Computed values

* α-quartz SiO₂, complex formed by a B-for-Si substitution and a Ge-for-Si substitution, charge +1, spin 1, about C1 symmetry, nucleus: O with 1 B at 1.45 Å and 1 Si at 1.68 Å, 2.36 Å from the atom with the most spin: HSE06 (remark: HSE06, which gave the structure, may spread the hole too far) p contribution to the site's PAW-sphere spin magnetisation 0.440 electrons